Simulation summary

monoclinic Ta4Nb2C3As3 [C2/c]; r2SCAN; mean Bader charge (Ta) 1.64 e; mean Bader charge (Nb) 1.44 e; mean Bader charge (C) -1.96 e; mean Bader charge (As) -1.18 e